Calculated properties

Formula & Space group & System & Functional & Remark & Result & measured \\
\hline
hexagonal ReMo$_{2}$NbS$_{8}$ & P$\bar{6}$m2, no. 187 & - & DFT-LDA & doubtful: it includes the strain energy of another functional's geometry & energy of formation -1.14 eV per atom & - \\
orthorhombic Al$_{6}$Co$_{2}$RhRu$_{3}$ & Cmmm, no. 65 & - & r²SCAN & - & density of states within about 0.4 eV of the Fermi level 0.506 states/eV per atom & - \\
orthorhombic Mg$_{3}$CdS$_{4}$ & Amm2, no. 38 & - & GGA-PBEsol & - & hole mass (harmonic mean over directions) 0.777 m_e & - \\
trigonal ZrWC$_{2}$ & P3m1, no. 156 & - & GGA-PBEsol & - & energy of formation -0.03 eV per atom & - \\
monoclinic AlGa$_{3}$SbPAs$_{2}$ & Pm, no. 6 & biaxial ε$_{∥}$ = -0.75%, (001) plane & GGA-PBEsol & - & longest distance from Al to its first shell of neighbours 2.486 Å; strain normal to the (001) plane 0.447 % & - \\
SrLaZnTaO6 & F-43m & - & HSE06@PBE & - & computed smallest direct gap 5.556 eV & - \\
orthorhombic CdMgSeTe & Pmm2, no. 25 & in the MgZnSeTe lattice & r²SCAN & - & lowest optical phonon at the zone centre (negative if imaginary) 27.30 cm⁻¹ & - \\
PdTeSe & P21/c & +0.8% uniaxial strain along [001] & SevenNet-0 (machine-learned potential) & doubtful: this method may have relaxed the cell to another structure than the given one & energy relative to the unstrained cell 0.092 meV/atom; uniaxial stress, positive in tension 0.162 GPa & - \\
rhombohedral GaInSc$_{2}$Se$_{6}$ & R3, no. 146 & +2% biaxial strain in (0001), no Poisson relaxation & rVV10 & doubtful: the gap is so narrow that the bands may be inverted & hole mass (harmonic mean over directions) 0.655 m_e & - \\
Zr2S3Te & Pmn21 & -3% biaxial strain in the (010) plane & rev-vdW-DF2 & doubtful & density of states within about 0.4 eV of the Fermi level 0.415 states/eV per atom & - \\
trigonal TiW$_{3}$S$_{3}$Se$_{5}$ & P3m1, no. 156 & - & GFN1-xTB (tight binding) & - & bulk modulus 56 GPa & - \\
orthorhombic PdLi$_{2}$S$_{2}$ & Immm, no. 71 & - & GGA-PBEsol & doubtful & hole mass (harmonic mean over directions) 1.208 m_e & - \\
cubic Re$_{2}$CsO$_{6}$ & Fd$\bar{3}$m, no. 227 & - & WC & - & net moment 0.22 μB per atom & - \\
paraelectric SnPS$_{3}$ & - & - & GGA-PBE & - & lattice constant a 6.626 Å; lattice constant b 7.705 Å; lattice constant c 11.44 Å; density 3.364 g/cm³; mean distance to the nearest neighbour 2.186 Å; β of the conventional cell 123.8 ° & SnPS3 (monoclinic, Pc): density = 3.574 g/cm³ (single crystal, calculated from X-ray cell) \\
W2Si3C5 & P3m1 & - & MACE-MPA-0 (machine-learned potential) & - & energy of formation 0.09 eV per atom & - \\
orthorhombic NiCo$_{5}$Fe$_{4}$ & Cmmm, no. 65 & - & EAM (force field) & - & volume 11.3 Å³ per atom & - \\
Tb$_{9}$CoNi$_{4}$Ge$_{8}$ & Immm & - & GGA-PBE & - & energy of formation -0.73 eV per atom & - \\
cubic Se & Pm$\bar{3}$m, no. 221 & - & PBE+D3(BJ) & - & bulk modulus 80 GPa & Se (phase not stated): bulk modulus = 9.1 GPa (measurement temperature between 1 and 300 K) \\
δ-TiN & - & +1.6% strain applied along the [001] axis & r²SCAN & - & density of states within about 0.2 eV of the Fermi level 0.404 states/eV per atom; mean Fermi velocity 7.332 10⁵ m/s & - \\
GeBi$_{2}$Te$_{4}$ & - & sheet & GGA-PBEsol & - & electron affinity 4.23 eV & - \\
BiAs5Se2Te7 & - & sheet & LAK & - & mean electron mass 0.16 electron masses & - \\
trigonal InSbNAs & P3m1, no. 156 & - & PET-OMat-S (machine-learned potential) & - & shear modulus (Hill average) 11.48 GPa; Young's modulus (Hill average) 32.38 GPa; elastic constant C11 76.86 GPa; elastic constant C12 69.31 GPa; elastic constant C13 35.72 GPa; elastic constant C33 104.5 GPa & - \\
Zr2GeSiO8 & I-4 & -2% uniaxial strain along [100] & DFT-LDA & - & volume 9.8 Å³ per atom & - \\
hexagonal Pt$_{4}$GeSi & P$\bar{6}$m2, no. 187 & - & DFT-LDA & doubtful: it includes the strain energy of another functional's geometry & energy of formation -0.32 eV per atom & - \\